Simulation summary

Crystal	Space group	Case	Theory	Remark	Result
4H-SiC	P63mc	S_{C}–N_{i} center, on the hexagonal site of C, net spin 0 μB at charge +1 and 1 μB at charge 0, in a metastable form at charge 0	DFT-HSE06	one charge is never the lowest (negative U); from an extrapolated curve; such values missed their lab check	reorganisation energy λ for q = 0, starting at the q = +1 equilibrium geometry 0.38 eV; S_HR in charge state 0, from the geometry of charge state +1 7.7
β-Si3N4	P63/m	O_{N}–H_{i} center, on the N site with 3 Si neighbours at a mean 1.73 Å, net spin 1 μB at charge -1 and 0 μB at charge -2, in a metastable form at charge -2	HISS	one charge is never the lowest (negative U); a lower electronic state was found; the pair isn't bound at some charges; such values missed their lab check	reorganisation energy λ for q = -1, starting at the q = -2 equilibrium geometry 2.23 eV; S_HR in charge state -1, from the geometry of charge state -2 43; effective mode energy in charge state -1, one-dimensional -1/-2 configuration coordinate 49 meV; reorganisation energy λ for q = -2, starting at the q = -1 equilibrium geometry 1.68 eV; S_HR in charge state -2, from the geometry of charge state -1 29; effective mode energy in charge state -2, one-dimensional -1/-2 configuration coordinate 55 meV
polar orthorhombic HfO2	Pca21	N_{O}, on the O site with 4 Hf neighbours at a mean 2.18 Å, net spin 1 μB at charge 0 and 0 μB at charge -1, in a metastable form at charge 0	DFT-HSE06	such values missed their lab check	reorganisation energy λ for q = 0, starting at the q = -1 equilibrium geometry 1.15 eV; S_HR in charge state 0, from the geometry of charge state -1 37; effective mode energy in charge state 0, one-dimensional 0/-1 configuration coordinate 26 meV; reorganisation energy λ for q = -1, starting at the q = 0 equilibrium geometry 1.30 eV; S_HR in charge state -1, from the geometry of charge state 0 39; effective mode energy in charge state -1, one-dimensional 0/-1 configuration coordinate 28 meV
tetragonal GeO2	-	Nb_{Ge}, net spin 0 μB at charge +1 and 1 μB at charge 0	HISS	such values missed their lab check	reorganisation energy λ for q = +1, starting at the q = 0 equilibrium geometry 0.90 eV; S_HR in charge state +1, from the geometry of charge state 0 12; effective mode energy in charge state +1, one-dimensional +1/0 configuration coordinate 66 meV; reorganisation energy λ for q = 0, starting at the q = +1 equilibrium geometry 0.90 eV; S_HR in charge state 0, from the geometry of charge state +1 12; effective mode energy in charge state 0, one-dimensional +1/0 configuration coordinate 65 meV
diamond cubic Si	Fd-3m	Sb on Si's site next to interstitial Si, net spin 0 μB at charge +3 and 1 μB at charge +2, in a metastable form at charge +2	DFT-r2SCAN	the pair isn't bound at some charges; such values missed their lab check	reorganisation energy λ for q = +3, starting at the q = +2 equilibrium geometry 0.34 eV; S_HR in charge state +3, from the geometry of charge state +2 17; effective mode energy in charge state +3, one-dimensional +3/+2 configuration coordinate 20 meV; reorganisation energy λ for q = +2, starting at the q = +3 equilibrium geometry 0.20 eV; S_HR in charge state +2, from the geometry of charge state +3 10; effective mode energy in charge state +2, one-dimensional +3/+2 configuration coordinate 19 meV
α-Al2O3	R-3c	Na_{Al}, net spin 1 μB at charge -1 and 0 μB at charge -2	DFT-HSE06	such values missed their lab check	reorganisation energy λ for q = -1, starting at the q = -2 equilibrium geometry 1.03 eV; S_HR in charge state -1, from the geometry of charge state -2 14; effective mode energy in charge state -1, one-dimensional -1/-2 configuration coordinate 60 meV; reorganisation energy λ for q = -2, starting at the q = -1 equilibrium geometry 1.60 eV; S_HR in charge state -2, from the geometry of charge state -1 21; effective mode energy in charge state -2, one-dimensional -1/-2 configuration coordinate 68 meV
wurtzite GaN	P63mc	Li on Ga's site next to Mg on Ga's site, net spin 1 μB at charge -2 and 0 μB at charge -3	DD-r2SCAN	the pair isn't bound at some charges; such values missed their lab check	reorganisation energy λ for q = -2, starting at the q = -3 equilibrium geometry 0.71 eV; S_HR in charge state -2, from the geometry of charge state -3 16; effective mode energy in charge state -2, one-dimensional -2/-3 configuration coordinate 40 meV; reorganisation energy λ for q = -3, starting at the q = -2 equilibrium geometry 0.81 eV; S_HR in charge state -3, from the geometry of charge state -2 16; effective mode energy in charge state -3, one-dimensional -2/-3 configuration coordinate 47 meV
HfZrO4	Pc	C_{O}, on the O site with 2 Hf + 2 Zr neighbours at a mean 2.19 Å, net spin 0 μB at charge +2 and 1 μB at charge +1, in a metastable form at charge +2	DFT-r2SCAN	one charge is never the lowest (negative U); such values missed their lab check	reorganisation energy λ for q = +2, starting at the q = +1 equilibrium geometry 1.22 eV; S_HR in charge state +2, from the geometry of charge state +1 34; effective mode energy in charge state +2, one-dimensional +2/+1 configuration coordinate 30 meV; reorganisation energy λ for q = +1, starting at the q = +2 equilibrium geometry 1.30 eV; S_HR in charge state +1, from the geometry of charge state +2 36; effective mode energy in charge state +1, one-dimensional +2/+1 configuration coordinate 31 meV
ZnO	-	Au_{Zn}, net spin 1 μB at charge 0 and 0 μB at charge -1	DFT-r2SCAN	such values missed their lab check	reorganisation energy λ for q = 0, starting at the q = -1 equilibrium geometry 0.52 eV; S_HR in charge state 0, from the geometry of charge state -1 20; effective mode energy in charge state 0, one-dimensional 0/-1 configuration coordinate 19 meV; reorganisation energy λ for q = -1, starting at the q = 0 equilibrium geometry 0.63 eV; S_HR in charge state -1, from the geometry of charge state 0 26; effective mode energy in charge state -1, one-dimensional 0/-1 configuration coordinate 18 meV
InGaZnO4	P2/m	N_{O}–Si_{Ga} center, with its cations ordered, on the O site with 2 Ga + 2 Zn neighbours at a mean 2.03 Å, net spin 1 μB at charge +1 and 0 μB at charge 0	DD-r2SCAN	such values missed their lab check	reorganisation energy λ for q = +1, starting at the q = 0 equilibrium geometry 1.26 eV; S_HR in charge state +1, from the geometry of charge state 0 44; effective mode energy in charge state +1, one-dimensional +1/0 configuration coordinate 25 meV; reorganisation energy λ for q = 0, starting at the q = +1 equilibrium geometry 1.32 eV; S_HR in charge state 0, from the geometry of charge state +1 46; effective mode energy in charge state 0, one-dimensional +1/0 configuration coordinate 25 meV
monoclinic ZrO2	P21/c	Sr_{Zr}, net spin 1 μB at charge -1 and 0 μB at charge -2	DFT-r2SCAN	one charge is never the lowest (negative U); from an extrapolated curve; such values missed their lab check	reorganisation energy λ for q = -1, starting at the q = -2 equilibrium geometry 0.96 eV; S_HR in charge state -1, from the geometry of charge state -2 25
Si2N2O	Cmc21	P_{Si}, net spin 0 μB at charge -1 and 1 μB at charge -2	HISS	it has rearranged away from the named sites; one charge is never the lowest (negative U); from an extrapolated curve; such values missed their lab check	reorganisation energy λ for q = -2, starting at the q = -1 equilibrium geometry 2.51 eV
AlN	-	Mo_{Al}, net spin 0 μB at charge +3 and 1 μB at charge +2	DFT-r2SCAN	such values missed their lab check	reorganisation energy λ for q = +3, starting at the q = +2 equilibrium geometry 0.69 eV; S_HR in charge state +3, from the geometry of charge state +2 9.6; effective mode energy in charge state +3, one-dimensional +3/+2 configuration coordinate 63 meV; reorganisation energy λ for q = +2, starting at the q = +3 equilibrium geometry 0.72 eV; S_HR in charge state +2, from the geometry of charge state +3 10; effective mode energy in charge state +2, one-dimensional +3/+2 configuration coordinate 62 meV
alpha-quartz SiO2	P3221	vacancy of O next to a vacancy of O, net spin 1 μB at charge +3 and 0 μB at charge +2, in a metastable form at charge +2	DFT-r2SCAN	one charge is never the lowest (negative U); an unsure charge correction; such values missed their lab check	reorganisation energy λ for q = +3, starting at the q = +2 equilibrium geometry 1.77 eV; reorganisation energy λ for q = +2, starting at the q = +3 equilibrium geometry 2.67 eV